DFT results

orthorhombic RbCuZrS3 (Cmcm) by r2SCAN => high-frequency dielectric constant ε∞ (r2SCAN) 7.06
KTaO2 (R-3m) by HSE06 => theoretical smallest direct band-gap energy Eg,dir 2.19 eV